Computed values

[MACE-MPA-0 (machine-learned potential)] K2Cu2GeS4 in P2/c, Ca substituting for K (site 2 of 2), 1 in 8: substitution energy = -0.53 eV
[DFT-LDA] ZnPdYGe2 in I-4m2, tetragonal, Cu substitutional on Pd, sublattice concentration 1/5 (remark: doubtful: it includes the strain energy of another functional's geometry): substitution energy = 1.06 eV
[DFT-LDA] Y8BTe4S3 in R-3m, rhombohedral, Se substitutional on S, sublattice concentration 1/6 (remark: doubtful: it includes the strain energy of another functional's geometry): substitution energy = 0.77 eV
[DFT (PBEsol)] ordered Sn0.125Ge0.875 in R3, rhombohedral, In substitutional on Ge (site 1 of 3), sublattice concentration 1/28: substitution energy = 0.26 eV
[DFT (r2SCAN)] Al3Sc4N7 in Cm, monoclinic, S substitutional on N (site 4 of 7), sublattice concentration 1/21 (remark: doubtful): substitution energy = 2.39 eV
[hybrid DFT (HSE06)] InPd3 in Pm-3m, cubic, Be substitutional on In, sublattice concentration 1/8: substitution energy = 1.89 eV
[hybrid DFT (HSE06)] Mg2AuGa2 in C2/m, Li substituting for Au, 1 in 6 (remark: doubtful: it includes the strain energy of another functional's geometry): substitution energy = 0.84 eV
[hybrid DFT (HSE06)] wurtz-stannite CdCu2SiS4, Ta substitutional on Cd, sublattice concentration 1/4: substitution energy = 2.67 eV
[DFT (PBEsol)] wolframite-type ScTaO4 in P2/c, Lu substituting for Ta, 1 in 4: substitution energy = 4.13 eV
[optB86b-vdW] Cd5MgS6 in P3m1, trigonal, Te substitutional on S (site 2 of 6), sublattice concentration 1/18 (remark: doubtful: it includes the strain energy of another functional's geometry): substitution energy = 0.93 eV
[SCAN+rVV10] ZnCd2Mg3Te6 in P-4m2, tetragonal, Bi substitutional on Te (site 2 of 3), sublattice concentration 1/24 (remark: doubtful: it includes the strain energy of another functional's geometry): substitution energy = 2.29 eV
[hybrid DFT (HSE06)] ordered Cd0.5Hg0.5Te in P3m1, trigonal, Al substitutional on Cd (site 3 of 3), sublattice concentration 1/9 (remark: doubtful: it includes the strain energy of another functional's geometry): substitution energy = 0.89 eV